First-principles data

| Compound | Symmetry | System | experiment | Functional | Remark | Result |
|---|---|---|---|---|---|---|
| beta-Ga2Se3 | Cc | - | Ga2Se3 (cubic, F-43m): formation enthalpy -408.8 kJ/mol (298 K) | PBE+D3(BJ) | - | formation energy -0.59 eV atom⁻¹ |
| strontium telluride | - | (110) slab, about 9 Å thick | - | HSE06 | - | ionization potential (IP) 4.71 eV |
| Si$_5$C (11$\bar{2}$0) | P3m1 | 5.4 Å film | - | PBE | - | mean nearest-neighbour (NN) spacing 2.115 Å; film thickness t from the outermost nuclear positions 4.603 Å; minimum nearest-neighbour distance 1.625 Å |
| ZrGeO4 | - | (001) film, about 11 Å thick, with S for the outermost O | - | PBE | - | EA 4.93 eV |
| tetrataenite (NiFe) | - | (1 1 0) face, 7.0 Å film | - | PBEsol | - | mean nearest-neighbour (NN) spacing 2.430 Å; film thickness t from the outermost nuclear positions 5.203 Å; minimum nearest-neighbour distance 2.423 Å |
| ScHf4AlN2 | P-6m2 | - | - | PBE | doubtful: it includes the strain energy of another functional's geometry | formation energy -1.06 eV atom⁻¹ |
| pyrite-type zinc disulfide | - | - | - | PW91 | - | volume per atom 18.2 A^3/atom |
| VTaC$_2$ (1 1 0) | P4/mmm | 4.3 Å film | - | LDA | doubtful: it includes the strain energy of another functional's geometry | E$_{surf}$ 2.11 J m⁻² |